DFT-r2SCAN run on Ba2Pt3CuZn4 (P-4m2, tetragonal) finished: unscreened plasma energy of free electrons = 3.92 eV, least unscreened plasma energy over polarisations = 2.96 eV, lowest plasmon = 10.05 eV, plasmonic quality −ε1/ε2 at 633 nm = 0.47, sunlight absorbed by an opaque piece = 39 %, daylight through a 10 nm film = 33 %
DFT-r2SCAN run on Au6GaSn (R-3, rhombohedral) finished: unscreened plasma energy of free electrons = 5.75 eV, lowest plasmon = 11.18 eV, plasmonic quality −ε1/ε2 at 633 nm = 0.59, sunlight absorbed by an opaque piece = 28 %, daylight through a 10 nm film = 19 %, width of hyperbolic range = 0.00 eV
DFT-r2SCAN run on Ta3Nb2Au2 (P-1, triclinic) finished: unscreened plasma energy of free electrons = 4.12 eV, least unscreened plasma energy over polarisations = 3.58 eV, lowest plasmon = 15.47 eV, plasmonic quality −ε1/ε2 at 633 nm = 0.30, sunlight absorbed by an opaque piece = 34 %, daylight through a 10 nm film = 18 %
DFT-r2SCAN run on WPd6Ag (P4/mmm) finished: unscreened plasma energy of free electrons = 3.28 eV, least unscreened plasma energy over polarisations = 1.60 eV, lowest plasmon = 21.93 eV, plasmonic quality −ε1/ε2 at 633 nm = 0.14, sunlight absorbed by an opaque piece = 35 %, daylight through a 10 nm film = 11 %
DFT-r2SCAN run on SrMg2In2 (P4/nmm, tetragonal) finished: unscreened plasma energy of free electrons = 4.93 eV, least unscreened plasma energy over polarisations = 3.56 eV, lowest plasmon = 10.65 eV, plasmonic quality −ε1/ε2 at 633 nm = 0.31, sunlight absorbed by an opaque piece = 36 %, daylight through a 10 nm film = 27 %
DFT-r2SCAN run on Y2Ni4SnGe3 (P-4m2, tetragonal) finished: unscreened plasma energy of free electrons = 4.88 eV, least unscreened plasma energy over polarisations = 4.62 eV, lowest plasmon = 15.90 eV, plasmonic quality −ε1/ε2 at 633 nm = 0.16, sunlight absorbed by an opaque piece = 43 %, daylight through a 10 nm film = 37 %
DFT-r2SCAN run on LaIrIn (Pnma, orthorhombic) finished: unscreened plasma energy of free electrons = 3.47 eV, least unscreened plasma energy over polarisations = 2.21 eV, lowest plasmon = 12.96 eV, sunlight absorbed by an opaque piece = 44 %, daylight through a 10 nm film = 23 %, width of hyperbolic range = 0.00 eV
DFT-r2SCAN run on Sc2MgZr2 (P-3m1) finished: unscreened plasma energy of free electrons = 2.49 eV, least unscreened plasma energy over polarisations = 0.91 eV, lowest plasmon = 9.62 eV, plasmonic quality −ε1/ε2 at 633 nm = 0.18, sunlight absorbed by an opaque piece = 38 %, daylight through a 10 nm film = 21 %